Compound & Symmetry & Case & Method & Energy of formation [eV/atom] \\
\hline
SrSn & Cmcm & - & r2SCAN & -0.80 \\
ZrAs2O5 & C2/c & - & r2SCAN+rVV10 & -2.15 \\
MnGeS3 & C2221 & - & r2SCAN & -0.68 \\
Au2PtO5 & Pbam & NSP calculation & r2SCAN & -0.25 \\
Mn3Ta2Ge & P6_3/mmc & - & r2SCAN & -0.22 \\
Sn2In2S5 & P-3m1 & - & r2SCAN+rVV10 & -0.58 \\
ZnSbCl7 & P2_1 & - & r2SCAN+rVV10 & -1.04 \\
Sr2TeO5 & I-4 & - & r2SCAN & -2.15 \\
HfScLaO5 & Pnma & - & r2SCAN & -3.76 \\
ScS2 & Pnma & - & r2SCAN+rVV10 & -1.68 \\
rock-salt SnP & - & - & r2SCAN+rVV10 & -0.04 \\
Zn2GeO3 & P2_1/c & - & r2SCAN & -1.52 \\
ScVWO7 & P-1 & - & r2SCAN+rVV10 & -2.79 \\
BaNi3Se4 & P-1 & - & r2SCAN & -0.82 \\
YReNSeF2 & P-1 & - & r2SCAN+rVV10 & -2.31 \\
MoPdO4 & Pc & - & r2SCAN & -1.44 \\
Zr5B4 & Immm & - & r2SCAN & -0.64 \\
FeRuGe & Pnma & - & r2SCAN & -0.10 \\
BiTiSiO5 & P1 & - & r2SCAN+U+rVV10 & -2.63 \\
CrTaTi & P3m1 & - & r2SCAN & 0.12 \\